Computed values

We ran DFT-r2SCAN on InCaSrN (Cmcm, no. 63) (remark: metallic, and in good metals electrons carry most of the heat) and found that its bulk over shear modulus is 1.49, its longitudinal sound speed is 4.31 km/s, its transverse sound speed is 2.56 km/s, its mean sound speed is 2.84 km/s, its Debye temperature is 291 K and its minimum lattice thermal conductivity is 0.62 W/(m K).

We ran DFT-r2SCAN on brannerite-type Ti₂ThO₆ and found that its bulk over shear modulus is 2.33, its longitudinal sound speed is 6.47 km/s, its transverse sound speed is 3.38 km/s, its mean sound speed is 3.78 km/s, its Debye temperature is 480 K and its minimum lattice thermal conductivity is 1.3 W/(m K).

We ran r2SCAN+rVV10 on LiInThBr6 (P-31c) and found that its bulk over shear modulus is 2.84, its longitudinal sound speed is 2.31 km/s, its transverse sound speed is 1.13 km/s, its mean sound speed is 1.27 km/s, its Debye temperature is 116 K and its minimum lattice thermal conductivity is 0.24 W/(m K).

We ran DFT-r2SCAN on SnRuY₂ (P4/mmm, no. 123) (remark: metallic, and in good metals electrons carry most of the heat) and found that its bulk over shear modulus is 2.53, its longitudinal sound speed is 4.16 km/s, its transverse sound speed is 2.12 km/s, its mean sound speed is 2.37 km/s, its Debye temperature is 247 K and its minimum lattice thermal conductivity is 0.57 W/(m K).

When PtRhNiCo (I-4m2, no. 119) is calculated with DFT-r2SCAN (remark: metallic, and in good metals electrons carry most of the heat), the bulk over shear modulus is 2.14, the longitudinal sound speed is 5.29 km/s, the transverse sound speed is 2.84 km/s, the mean sound speed is 3.17 km/s, the Debye temperature is 402 K and the minimum lattice thermal conductivity is 1.1 W/(m K).

When La₆AsP₃S₂ (C2/m, no. 12) is calculated with r2SCAN+rVV10 (remark: metallic, and in good metals electrons carry most of the heat), the bulk over shear modulus is 1.70, the longitudinal sound speed is 5.13 km/s, the transverse sound speed is 2.95 km/s, the mean sound speed is 3.27 km/s, the Debye temperature is 324 K and the minimum lattice thermal conductivity is 0.68 W/(m K).

When CaB₆O₁₀ (P2₁/c, no. 14) is calculated with DFT-r2SCAN, the bulk over shear modulus is 1.75, the longitudinal sound speed is 6.97 km/s, the transverse sound speed is 3.97 km/s, the mean sound speed is 4.41 km/s, the Debye temperature is 605 K and the minimum lattice thermal conductivity is 1.8 W/(m K).

We ran DFT-r2SCAN on GeO₂ (I4/m, no. 87) and found that its bulk over shear modulus is 2.41, its longitudinal sound speed is 6.72 km/s, its transverse sound speed is 3.48 km/s, its mean sound speed is 3.89 km/s, its Debye temperature is 515 K and its minimum lattice thermal conductivity is 1.5 W/(m K). Experiment gives GeO2 (rutile, P42/mnm) a longitudinal speed of sound of 8.56 km/s (298 K), a transverse speed of sound of 4.85 km/s (polycrystal) and a Debye temperature of 773.3 K (293 K, from elastic constants, Hill average of single-crystal elastic constants, ultrasonic pulse).

When AuPdTa (Imm2, no. 44) is calculated with DFT-r2SCAN (remark: metallic, and in good metals electrons carry most of the heat), the bulk over shear modulus is 2.61, the longitudinal sound speed is 4.49 km/s, the transverse sound speed is 2.26 km/s, the mean sound speed is 2.53 km/s, the Debye temperature is 298 K and the minimum lattice thermal conductivity is 0.78 W/(m K).

We ran DFT-r2SCAN on GaCu₂Ti₃ (P4/mmm, no. 123) (remark: metallic, and in good metals electrons carry most of the heat) and found that its bulk over shear modulus is 2.10, its longitudinal sound speed is 5.77 km/s, its transverse sound speed is 3.11 km/s, its mean sound speed is 3.47 km/s, its Debye temperature is 422 K and its minimum lattice thermal conductivity is 1.1 W/(m K).

When Mo₆VTi₂ (C2/m, no. 12) is calculated with DFT-r2SCAN (remark: metallic, and in good metals electrons carry most of the heat), the bulk over shear modulus is 2.93, the longitudinal sound speed is 6.06 km/s, the transverse sound speed is 2.94 km/s, the mean sound speed is 3.30 km/s, the Debye temperature is 395 K and the minimum lattice thermal conductivity is 1.1 W/(m K).

When C₂H₁₀AlB₅N₂O₁₀ (Pc, no. 7) is calculated with r2SCAN+rVV10, the bulk over shear modulus is 1.80, the longitudinal sound speed is 6.13 km/s, the transverse sound speed is 3.46 km/s, the mean sound speed is 3.85 km/s, the Debye temperature is 549 K and the minimum lattice thermal conductivity is 1.7 W/(m K).